First-principles data

r2SCAN+rVV10 run on perovskite BaZrO3 with 1 C for Zr in 8 formula units, stress-free, space group R3m, pseudocubic axes a ≤ b ≤ c (remark: not checked against measurements; its symmetry isn't settled) finished: lattice constant a = 4.192 Å, lattice constant b = 4.192 Å, lattice constant c = 4.192 Å, volume per formula unit = 73.68 Å³, mean bond angle at the anions that join octahedra = 170.7 degrees, largest deviation of a cell angle from 90° = 0.6 degrees
PBEsol run on polar orthorhombic (Pca21) HfO2 with Lu on 6.25% of the cation sites and compensating vacancies on 1.56% of the O sites, (111) growth plane, -2% biaxial strain, disorder represented by a single quasi-random Hf30Lu2O63 supercell (remark: not checked against measurements) finished: lattice constant a = 5.186 Å, lattice constant b = 4.992 Å, lattice constant c = 5.044 Å